Simulation summary

Ta2Ir5Si in P4/mmm
functional: DFT-r2SCAN
magnetization M: 0.00 μB per atom

Remeika phase Ca3Rh4Sn13
functional: DFT-r2SCAN
magnetization M: 0.00 μB per atom

Fe1 Mn1 N2 in #115
functional: DFT-PBEsol
magnetization M: 0.21 μB per atom

Al7 Co2 Fe5 in #12
functional: DFT-r2SCAN
magnetization M: 0.00 μB per atom

LaAl3Te6 in P2
functional: r2SCAN+rVV10
magnetization M: 0.00 μB per atom

Ni2 O5 Y2 in #139
functional: r2SCAN+U
magnetization M: 0.00 μB per atom

Fe7 Ti6 Zn5 in #194
functional: DFT-r2SCAN
magnetization M: 0.49 μB per atom

Pd2 Te1 in #189
functional: DFT-r2SCAN
magnetization M: 0.00 μB per atom

B2 Fe4 V9 in #65
functional: DFT-r2SCAN
remark: the magnetic order is undecided
magnetization M: 0.36 μB per atom

Ag2 Ca1 S4 W1 in #143
functional: DFT-r2SCAN
magnetization M: 0.00 μB per atom

Hg1 Mn4 Te4 in #129
functional: r2SCAN+rVV10
magnetization M: 0.00 μB per atom

Ge4 Mo2 O9 in #55
functional: r2SCAN+U
magnetization M: 0.00 μB per atom

Hf1 P1 Zn1 in #15
functional: r2SCAN+rVV10
magnetization M: 0.00 μB per atom

Cd1 Mg1 Si1 in #191
functional: DFT-r2SCAN
magnetization M: 0.00 μB per atom

Mn1 O6 Sr1 W1 in #47
functional: r2SCAN+U
magnetization M: 0.00 μB per atom

Ga1 Hf3 In2 in #57
functional: DFT-r2SCAN
magnetization M: 0.00 μB per atom

Ga2 Hg1 S2 in #61
functional: r2SCAN+rVV10
magnetization M: 0.00 μB per atom

TaFe2As3 in Amm2
functional: r2SCAN+rVV10
magnetization M: 0.00 μB per atom

Co7 Ge1 in #229
functional: DFT-r2SCAN
magnetization M: 1.61 μB per atom

SrGdMnGaO6 in P21
functional: r2SCAN+U
remark: the magnetic order is undecided
magnetization M: 0.00 μB per atom

Hf1 Sc2 Si1 in #86
functional: DFT-r2SCAN
remark: the magnetic order is undecided
magnetization M: 0.07 μB per atom

Ni2 O6 Te1 in #149
functional: DFT-r2SCAN
magnetization M: 0.00 μB per atom

Ga1 Ni1 Sc2 in #225
functional: DFT-r2SCAN
magnetization M: 0.00 μB per atom

O6 Sn2 Ta1 in #15
functional: r2SCAN+rVV10
magnetization M: 0.00 μB per atom

Au1 Ge1 Nb1 O5 in #61
functional: DFT-r2SCAN
magnetization M: 0.00 μB per atom

Ge1 Hf1 O6 Zn2 in #132
functional: DFT-r2SCAN
magnetization M: 0.00 μB per atom

Pt1 Se3 W1 in #6
functional: r2SCAN+rVV10
magnetization M: 0.00 μB per atom

InZrTaN4 in R3m
functional: DFT-r2SCAN
magnetization M: 0.00 μB per atom

Sr2CuNiCoFeN4 in I4/mmm
functional: DFT-r2SCAN
magnetization M: 0.00 μB per atom

Ge1 Os1 Ta1 Tc1 in #216
functional: r2SCAN+rVV10
magnetization M: 0.00 μB per atom

Fe1 In1 Mo2 Ni2 O8 in #51
functional: r2SCAN+U
magnetization M: 0.07 μB per atom

O5 Rh2 Zn1 in #9
functional: DFT-r2SCAN
remark: the magnetic order is undecided
magnetization M: 0.25 μB per atom